Formula; Space group; Case; Theory; Remark; Surface energy [J/m²]; measured
Al3N2P; Imm2, orthorhombic; (1 0 0) surface, 8.4 Å film; MACE-MPA-0+D3(BJ) (machine-learned potential); -; 1.7; -
InGaPSb; R3m; (11-20) surface, 6.4 Å film; PBE; -; 0.3; -
GaAl2As2Sb; P3m1, trigonal; (11-20) surface, 8.3 Å film; LDA; doubtful: it includes the strain energy of another functional's geometry; 0.7; -
BN (boron nitride); F-43m, cubic; (1 1 0) surface, 7.7 Å film; revTPSS; -; 2.9; -
Ca2Ge2Se3Te3; Cm; (010) surface, 4.8 Å film; PET-OMAD-S (machine-learned potential); -; 0.3; -
TaRu; R-3m; (11-20) surface, 5.8 Å film; MACE-MPA-0 (machine-learned potential); -; 2.3; -
Ga3As2Sb; Imm2; (100) surface, 6.2 Å film; PBEsol; -; 0.7; -
tetragonal rutile tin(IV) oxide; -; (0 0 1) surface, 4.9 Å film; r2SCAN+rVV10; doubtful: it includes the strain energy of another functional's geometry; 2.6; -
zinc-blende boron monophosphide; -; (1 1 0) surface, 6.4 Å film; PBEsol; -; 2.2; -
CaI2; Pnnm; (001) surface, 6.8 Å film; PBEsol; -; 0.3; -
GeO2 (germanium(IV) oxide); C2/m, monoclinic; (0 0 1) surface, 12.8 Å film; PBE; -; 0.3; -
Nb5Te4; I4/m, tetragonal; (0 0 1) surface, 5.5 Å film; PBEsol; -; 1.2; -
scheelite-type calcium molybdenum oxide; -; (0 0 1) surface, 11.3 Å film; PBE; doubtful: it includes the strain energy of another functional's geometry; 0.4; -
TaNO; C2/m; (100) surface, 12.4 Å film; PW91; doubtful: it includes the strain energy of another functional's geometry; 1.0; -
SnGeSeTe; R3m, rhombohedral; (11-20) surface, 8.5 Å film; PBE; -; 0.2; -
β-cobalt metal; -; (1 1 1) surface, 16.0 Å film; LDA (VWN); doubtful: it includes the strain energy of another functional's geometry; 2.7; Co (Fm-3m): mean surface energy 1.95 J/m² (solid at melting point)